Crystal, Symmetry, Theory, Result
orthorhombic IrZn3, "Pmmn, #59", r²SCAN, states at the Fermi level 0.33 per eV per atom
MgAgIn14, P4/mmm, r²SCAN, interband ε2 (0.5 eV) 228; interband ε2 (0.75 eV) 112; interband ε2 (1 eV) 70; interband ε2 (1.25 eV) 57; interband ε2 (1.5 eV) 34; interband ε2 (2 eV) 14